Computed values

low-density amorphous InGaZnO<sub>4</sub> (5.53 g/cm³), In atom (with a share of the trapped electrons; neighbours O at 2.16, 2.22, 2.23 and 2.26 Å; nearest metal Zn at 2.95 Å; 2.74 Å from the defect) at interstitial H (charge -1; as a hydroxyl; nearest metals In at 2.6 Å, In at 2.7 Å, In at 2.9 Å, Ga at 3.1 Å and In at 3.3 Å)
functional: r²SCAN
remark: not checked against measurements; a learned potential made the glass; metals trap two of the electrons, and in HSE06 such forms are almost never as stable as charge +1; without the cell's charged background, about 0.2 eV higher per unit of positive charge; with the core hole its sign may differ
initial-state In 1s binding-energy shift (relative to its element's mean in the defect-free film): 0.27 eV
initial-state In 1s binding-energy shift (relative to the same atom without the defect): 0.09 eV